- rutile GeO2 (P42/mnm), Os on Ge's site, charge 0, spin 1, about D2h symmetry: DD-PBE0 on HSE06 geometries net spin on all the Ge atoms 0.01 electrons, net spin on all the O atoms 0.54 electrons, net spin on all the Os atoms 1.45 electrons